| formula | space group | system | method | remark | substitutional energy [eV] |
|---|---|---|---|---|---|
| hP12-WB₂ | P6₃/mmc, No. 194 | chlorine-for-boron substitution (site 2 of 3), site fraction 1/32 | PET-MAD-S 1.6 (machine-learned potential) | - | 7.90 |
| SnSi₅C₆ | Pm, No. 6 | aluminum-for-silicon substitution (site 1 of 5), site fraction 1/10 | GGA-PBEsol | - | 1.50 |
| MoTiSeTe₃ | P3m1, No. 156 | antimony-for-molybdenum substitution, site fraction 1/4 | rev-vdW-DF2 | doubtful | 2.52 |
| rutile-type SiO₂ | - | fluorine-for-oxygen substitution, site fraction 1/16 | SevenNet-l3i5 (machine-learned potential) | - | 1.17 |
| Ni₂CoS₄ | Fddd, No. 70 | iron-for-cobalt substitution, site fraction 1/4 | PET-OMat-S (machine-learned potential) | - | 0.03 |
| GaInCu₂Se₄ | I4̄, No. 82 | tin-for-gallium substitution, site fraction 1/4 | optB88-vdW | doubtful: it includes the strain energy of another functional's geometry | 1.11 |
| SnPtMgLi | F4̄3m, No. 216 | titanium-for-magnesium substitution, site fraction 1/8 | r²SCAN | doubtful | -0.19 |
| Zr2N2S | P63/mmc | As substituting for S, 1 in 6 | LDA | doubtful: it includes the strain energy of another functional's geometry | 3.06 |